First-principles data

vanadium sulfide (V$_{3}$S$_{4}$) in C2/m, monoclinic, (001) surface; the study of adsorption in HSE06+D4 (starting from r2SCAN's structures); E$_{ads}$(N) from HSE06+D4: -0.94 eV